Calculated properties

At the DFT-HSE06 level, the H_i–Vac_O center in InGaZnO4 (indium gallium zinc oxide) in P2/m (ordered alloy) (remark: v_O–H_i(+3) may not be converged) shows an E_b (Fermi energy at the valence band edge, energy released on pairing) of -0.32 eV and an E_b (Fermi energy at mid-gap, energy released on pairing) of -0.32 eV.
According to DFT-HSE06, the Vac_Zn–Vac_Zn center in B4 ZnO (remark: the host may rearrange around v_Zn–v_Zn(-1)) has an E_b (Fermi energy at mid-gap, energy released on pairing) of 0.55 eV.
At the DFT-r2SCAN level, the Si_Ge–N_O center in rutile GeO2 (remark: N_O–Si_Ge(+5) may not be converged; N_O(+5) can rearrange into a lower defect; N_O(+5) may not be converged; the host may rearrange around N_O(+5)) shows an E_b (N_O (q = +5) + Si_Ge (q = 0) → (N_O–Si_Ge) (q = +5), energy released on pairing) of 1.95 eV.
At the DFT-r2SCAN level, the C_B–Al_B center in hexagonal BN shows an E_b (Al_B (q = 0) + C_B (q = +1) → (Al_B–C_B) (q = +1), energy released on pairing) of 0.41 eV, an E_b (Al_B (q = 0) + C_B (q = 0) → (Al_B–C_B) (q = 0), energy released on pairing) of 0.17 eV and an E_b (Al_B (q = -1) + C_B (q = 0) → (Al_B–C_B) (q = -1), energy released on pairing) of 0.54 eV.